Computed values

According to r2SCAN+rVV10, an inhibitor layer of bis(dimethylamino)dimethylsilane (bound by SiMe2(NMe2)2 + H* → SiC4H12N* + C2H7N) on amorphous TiO2 surface with an OH density of 4.1 nm⁻² (0.7 molecules per nm² in a 1.46 nm² surface cell) (remark: one patch of a glass that a learned potential made) has a HOMO level of the slab relative to vacuum of -6.20 eV and a lowest unoccupied state of the slab, referenced to vacuum of -3.96 eV. According to r2SCAN+rVV10, the etch step (*O)3Si(CH3) + HF(g) + NH3(g) → (*O)2SiF(CH3) + *OH + NH3(g) (HF breaking the Si-O back bond, with NH3 as the proton's relay) on a-SiO2 (4.1 Si-CH3/nm²) (Si site with initial Si-O bond lengths of 1.62, 1.64 and 1.67 Å and Si-C of 1.85 Å, cleavage of the 1.62 Å bond, 1.45 nm² surface cell) (remark: one patch of a glass that a learned potential made; one site of one small amorphous model) has a highest occupied level of the slab relative to the vacuum level before reaction of -7.25 eV and a lowest unoccupied level of the slab relative to the vacuum level before reaction of -1.11 eV. At the r2SCAN+rVV10 level, a full inhibitor layer of butanal (bound by butanal + H* → C4H9O*) on H/Si(100)-(2×1) at one H per dimer atom (6.8 molecules per nm² in a 1.18 nm² surface cell) (remark: this layer may not form) shows a HOMO level of the slab relative to vacuum of -4.11 eV and a lowest unoccupied state of the slab, referenced to vacuum of -2.67 eV. According to r2SCAN+rVV10, the etch step (*N)3Si(NH2) + HF(g) + H2O(g) → (*N)3SiF + H2O(g) + NH3(g) (HF replacing NH2, with H2O as the proton's relay) on amorphous Si3N4 with 4.3 NH2 and 4.3 NH per nm² (at the Si that starts bonded to N at 1.73, N at 1.73, N at 1.79 and N at 1.79 Å, whose 1.73 Å bond breaks, 1.16 nm² cell) (remark: one patch of a glass that a learned potential made; one site of one small amorphous model; the surface is metastable, as it has a lower form) has a highest occupied level of the slab relative to the vacuum level before reaction of -4.52 eV and a lowest unoccupied level of the slab relative to the vacuum level before reaction of -0.78 eV.